Computed values

Compound	Case	Theory	Remark	Result
reaction Ru(chd)(CO)3* → Ru(cyclo[CH2CHCHCHCHCH])(CO)3* + H* on Ru(10-15)	chd: 1,3-cyclohexadiene	optB88-vdW//rev-vdW-DF2	the same calculation in rev-vdW-DF2 missed its lab check; the barrier may be far too high, as the path may not begin at the reactant's lowest pose; it probably has a faster way to split	activation energy from the adsorbed reactant 0.89 eV; Ea,app (from the gas-phase reactant) -2.91 eV
Si2H6(ads) → SiH3SiH2(ads) + H(ads) on Mo(110) at a Cl precoverage of 5.3 nm⁻²	simulation cell of 1.12 nm² in the surface plane	RPBE//rev-vdW-DF2	an adsorbate has partly split; it may split as it lands; the top lies below the separated reactants or products	activation energy from the adsorbed reactant 0.05 eV